First-principles data

1. LaTh3Cr8Si8 (P4/mmm): r²SCAN density 6.77 g/cm³, energy above competing phases -8 meV/atom, cohesive energy 4.92 eV/atom, states at Fermi level 0.21 per eV per atom
2. Mg3Co4Ge3 (Cm, #8): r²SCAN density 6.19 g/cm³, energy above competing phases 108 meV/atom, cohesive energy 3.65 eV/atom, states at Fermi level 0.39 per eV per atom
3. ThBC (P4122): r²SCAN density 9.29 g/cm³, energy above competing phases -25 meV/atom, cohesive energy 7.15 eV/atom, states at Fermi level 0.32 per eV per atom [measured: density 9.47 g/cm³ (from unit cell)]
4. HfMn (C2/m, #12): r²SCAN density 11.09 g/cm³, cohesive energy 4.88 eV/atom, states at Fermi level 0.813 per eV per atom
5. AuAlWO6 (C2/m): r²SCAN+rVV10 density 7.58 g/cm³, energy above competing phases 17 meV/atom, cohesive energy 5.68 eV/atom
6. BiSbF (P21/c, #14): r²SCAN+rVV10 density 7.82 g/cm³, energy above competing phases 53 meV/atom, cohesive energy 3.22 eV/atom, states at Fermi level 0.09 per eV per atom
7. BiCuVO6 (P-1, #2): r²SCAN+rVV10 density 5.97 g/cm³, energy above competing phases 68 meV/atom, cohesive energy 4.76 eV/atom, states at Fermi level 0.02 per eV per atom
8. CaAgSe2 (R3m, #160): r²SCAN density 5.16 g/cm³, energy above competing phases 25 meV/atom, cohesive energy 3.69 eV/atom, states at Fermi level 0.14 per eV per atom
9. Ca3Ag4Si3 (P21/c, #14): r²SCAN density 4.89 g/cm³, energy above competing phases 33 meV/atom, cohesive energy 3.54 eV/atom, states at Fermi level 0.32 per eV per atom
10. Ni3ZrO5 (Pc): r²SCAN+U density 6.18 g/cm³, energy above competing phases 38 meV/atom
11. Al2TeS4 (P-1, #2): r²SCAN+rVV10 density 3.09 g/cm³, cohesive energy 4.03 eV/atom
12. BiCuTiO4 (Pc, #7): r²SCAN+rVV10 density 7.15 g/cm³, energy above competing phases 39 meV/atom, cohesive energy 5.32 eV/atom
13. ruthenium(III) iodide (RuI3) (P-62m, #189): r²SCAN density 5.55 g/cm³, cohesive energy 2.67 eV/atom [measured: RuI3 (hexagonal, P63/mcm): density 6 g/cm³ (298 K)]
14. Mg2Cd3S5 (C2): r²SCAN+rVV10 density 3.79 g/cm³, energy above competing phases 24 meV/atom, cohesive energy 3.43 eV/atom
15. NiSb2Te5 (P-1, #2): r²SCAN+rVV10 density 6.51 g/cm³, energy above competing phases 25 meV/atom, cohesive energy 3.02 eV/atom, states at Fermi level 0.25 per eV per atom
16. Ti2RuO6 (P-421m), no spin: r²SCAN density 5.19 g/cm³, cohesive energy 6.21 eV/atom, states at Fermi level 0.175 per eV per atom
17. Ti17CrO3 (R3m, #160): GGA-PBEsol density 4.94 g/cm³, energy above competing phases 93 meV/atom, states at Fermi level 0.74 per eV per atom
18. Mo2TcB2 (P4/mbm, #127): r²SCAN density 9.32 g/cm³, energy above competing phases 44 meV/atom, cohesive energy 6.37 eV/atom, states at Fermi level 0.67 per eV per atom
19. BAsO3Se (P21, #4): r²SCAN+rVV10 density 3.96 g/cm³, energy above competing phases 47 meV/atom, cohesive energy 5.01 eV/atom
20. BaY2WTe6 (P-1): r²SCAN density 5.97 g/cm³, energy above competing phases 89 meV/atom, cohesive energy 4.43 eV/atom
21. NiPd5B (Cm, #8): r²SCAN density 10.55 g/cm³, energy above competing phases 68 meV/atom, cohesive energy 4.60 eV/atom, states at Fermi level 0.49 per eV per atom
22. Cu3Rh2Ir6PS16 (I-42m): HSE density 7.21 g/cm³, energy above competing phases 110 meV/atom
23. KZn2Po2 (P21/c): r²SCAN density 6.17 g/cm³, energy above competing phases 34 meV/atom, cohesive energy 2.16 eV/atom
24. TiNb3PS5 (P21, #4): r²SCAN density 4.77 g/cm³, energy above competing phases 50 meV/atom, cohesive energy 5.54 eV/atom, states at Fermi level 0.13 per eV per atom
25. NaFe4In5Mo6O32 (P1, #1): r²SCAN+U density 5.70 g/cm³, energy above competing phases 32 meV/atom
26. ZnZrTe3 (Pm): r²SCAN+rVV10 density 5.93 g/cm³, energy above competing phases 27 meV/atom, cohesive energy 3.86 eV/atom, states at Fermi level 0.08 per eV per atom
27. alumina (Al2O3) (C2/m, #12): r²SCAN density 3.84 g/cm³, energy above competing phases 55 meV/atom, cohesive energy 6.39 eV/atom [measured: density 3600 kg/m³ (θ, approximate value); Al2O3 (corundum, R-3c): cohesive energy 731 kcal/mol, or 6.34 eV per atom]
28. TaNbS (P4/nmm, #129): r²SCAN+rVV10 density 10.03 g/cm³, cohesive energy 6.85 eV/atom, states at Fermi level 0.588 per eV per atom
29. GaTiSbO6 (Imm2, #44): r²SCAN+rVV10 density 5.84 g/cm³, energy above competing phases -2 meV/atom
30. YFeScCrN4 (C2/m, #12): r²SCAN density 5.71 g/cm³, cohesive energy 5.67 eV/atom, states at Fermi level 0.171 per eV per atom
31. Fe3SiC (Cmcm): GGA-PBEsol density 7.03 g/cm³, energy above competing phases 56 meV/atom, states at Fermi level 0.38 per eV per atom
32. Zn2Sn2As3P (Pc): r²SCAN+rVV10 density 5.34 g/cm³, energy above competing phases 12 meV/atom, cohesive energy 3.12 eV/atom